Simulation summary

[DFT (r2SCAN)] Ni2GaAl (Fm-3m): E_form = -0.52 eV per atom
[r²SCAN+rVV10] Rb2Na3Nb5O15 (R3c): E_form = -2.75 eV per atom